Compound  System  Theory  Remark  Result
free-standing (110) slab of polar orthorhombic (Pca21) Hf$_{0.5}$Zr$_{0.5}$O$_{2}$ with 8 cation layers  polar c axis, layer-by-layer Hf/Zr ordering, 1 adsorbed HF per face per 37 Å² surface unit cell  r2SCAN+rVV10  not checked against measurements  effective coordination number (ECoN) of cation layer 1, counted from the surface (average of the two surfaces) 5.9; effective coordination number (ECoN) of cation layer 2, counted from the surface (average of the two surfaces) 6.5; effective coordination number (ECoN) of cation layer 3, counted from the surface (average of the two surfaces) 6.8; effective coordination number (ECoN) of cation layer 4, counted from the surface (average of the two surfaces) 6.8
t-HfO$_{2}$ (110) slab in vacuum (P42/nmc, 6 cation layers)  hkl in the 3.6 × 3.6 × 5.2 Å cell setting, 1 HCl/26 Å² adsorbed on each face  r2SCAN+rVV10  not checked against measurements; the film left that phase as it relaxed, and what it became depends on the search  effective coordination number (ECoN) of cation layer 1, counted from the surface (average of the two surfaces) 5.4; effective coordination number (ECoN) of cation layer 2, counted from the surface (average of the two surfaces) 6.6; effective coordination number (ECoN) of cation layer 3, counted from the surface (average of the two surfaces) 6.7
free-standing (010) slab of polar orthorhombic (Pca21) ZrO$_{2}$ with 6 cation layers  P ∥ c, 2 H$_{2}$O(ads) per face, 27 Å² cell  r2SCAN+rVV10  not checked against measurements  effective coordination number (ECoN) of cation layer 1, counted from the surface (average of the two surfaces) 6.7; effective coordination number (ECoN) of cation layer 2, counted from the surface (average of the two surfaces) 6.8; effective coordination number (ECoN) of cation layer 3, counted from the surface (average of the two surfaces) 6.8